According to HSE06 with spin–orbit coupling, Al0.625Ga0.375Sb/AlSb on Al0.625Ga0.375Sb(001) has an electron barrier from the first layer into the second of 0.032 eV, a hole barrier from the first layer into the second of 0.169 eV, a calculated first layer's gap of 1.310 eV and a calculated second layer's gap of 1.511 eV.
At the r2SCAN+rVV10 with HSE06 band edges level, cubic aluminum arsenide (110) on trigonal barium zincate (01-12) shows a valence offset (film less substrate) of 1.50 eV and a conduction offset (film less substrate) of -0.51 eV.